Formula	Symmetry	Method	Average electron effective mass [m0]
Bi4SnS7	Cm, monoclinic	r2SCAN+rVV10	0.33
CsRhMo2O8	C2/m, monoclinic	r²SCAN	1.20
Li2UI6	P-31m, trigonal	r2SCAN+rVV10	14.00
Cs3KAu2Bi2	Pm, monoclinic	r2SCAN+rVV10	0.33
LaGdO2Te	I4mm	r²SCAN	3.30
sodalite-type Sr4Al6O12(SO4)	I-43m, cubic	r²SCAN	0.48
K6FeF12	R-3, rhombohedral	r2SCAN+U	11.00
Be2Si2As3P	C2, monoclinic	r²SCAN	0.44
Rb3PmSb2Te6	C2/m, monoclinic	r2SCAN+rVV10	0.52
Ag2NiI4	Fmm2, orthorhombic	r2SCAN+U+rVV10	20.00
BaAu2GeTe2S2	C2, monoclinic	r2SCAN+rVV10	0.67
K3Mn2Br2Cl5	I4/mmm	r2SCAN+U+rVV10	2.50
Ni2MnSnO6	R3, rhombohedral	r2SCAN+U	2.10
SrVO2(PO4)	P21/c, monoclinic	r²SCAN	13.00
Cs2Tl4O7	P-31m	r²SCAN	0.18
Cs3Ba(PO4)2	C2/m, monoclinic	r²SCAN	1.70